DFT results

PBEsol+D3(BJ) gives an ultrathin sheet of SbSe2 in R-3m, no. 166 (4-layer stack) an electronic DOS in a window of about ±0.2 eV centered on the Fermi energy of 0.634 states/eV per atom.

DFT (r2SCAN) predicts that the (10-10) surface of ScZrN2 in R-3m (9.2 Å film) has an electronic DOS in a window of about ±0.2 eV centered on the Fermi energy of 0.342 states/eV per atom.